Calculated properties

1. Si(100)-(2×1) with a monolayer of hydrogen (one H on every dimerized Si), reaction Si-H* + W(NtBu)2(NMe2)2 → Si-NMe2* + WH(NtBu)2(NMe2) (ligand's swap with surface hydrogen), 1.18 nm² cell: r2SCAN+rVV10 (remark: not checked against measurements) binding energy of the reactant to the surface (negative if bound) -0.76 eV, overall reaction energy ΔE (isolated reactants → isolated products) 0.15 eV, energy of reaction with all products still adsorbed, relative to the isolated reactants -0.48 eV, energy required to desorb the gaseous product 0.63 eV
2. (101) surface of α-cristobalite SiO₂ with 4.9 Q³ silanols per nm², reaction Ga-O-H* + SiCl4 → Ga-O-SiCl3* + HCl (next cycle's ligand exchange; following O-H* + GaMe3 → O-GaMe2* + CH4 and then O-GaMe2* + H2O → O-GaMe(OH)* + CH4 and then O-GaMe(OH)* + H2O → O-Ga(OH)2* + CH4; the grafted Ga is bonded to one O and one OH of the surface), 1.63 nm² cell: r2SCAN+rVV10 (remark: not checked against measurements; the starting surface has a lower form) binding energy of the reactant to the surface (negative if bound) -0.50 eV, overall reaction energy ΔE (isolated reactants → isolated products) -0.60 eV, reaction energy from separated reactants to separated products at the most favorable site found -0.68 eV, energy of reaction with all products still adsorbed, relative to the isolated reactants -1.00 eV, energy required to desorb the gaseous product 0.40 eV
3. beta-Si₃N₄ (0001) surface bearing 6.0 NH₂ and 6.0 NH per nm², etch step (*N)2(*NH)SiF + HF(g) → (*N)2SiF2···*NH2 (HF adding across the Si-N back bond (to *NH)), 1.50 nm² cell: ωB97M-V//r2SCAN+rVV10 with a CCSD(T) cluster correction (remark: not checked against measurements) adsorption energy E_ads prior to reaction, with negative values for exothermic adsorption -0.64 eV, energy of the product relative to the separated reactants 0.32 eV
4. Ge(100)(2×1) with two F atoms per dimer (one on each Ge), etch step (*Ge)GeF3 + H2O(g) → *GeH + GeF3(OH)(g) (H2O breaking the last Ge-Ge back bond; once the site has reacted with 2 F2), 1.28 nm² cell: HSE06-D3(BJ)//r2SCAN+rVV10 with a ωB97M-V cluster correction (remark: not checked against measurements) adsorption energy ΔE_ads of the unreacted species (more negative = more strongly bound) -0.86 eV